Calculated properties

NbTiS3Te in P3m1 / r2SCAN+D3(BJ) / density of states within about 0.2 eV of the Fermi level 0.627 states/eV per atom / shear modulus (Hill average) 21.08 GPa / Young's modulus (Hill average) 54.68 GPa / elastic constant C11 127.6 GPa / elastic constant C12 68.67 GPa / elastic constant C13 6.37 GPa
LiPd2Si in Fm-3m / hybrid DFT (HSE06) / density of states within about 0.2 eV of the Fermi level 0.332 states/eV per atom / mean Fermi velocity 9.592 10⁵ m/s
YZr2B6 (yttrium zirconium boride) in #191 / OFR2 / density of states within about 0.2 eV of the Fermi level 0.173 states/eV per atom
Ag1 Ca1 Ge1 Si2 in #107 / MS2 / density of states within about 0.2 eV of the Fermi level 0.222 states/eV per atom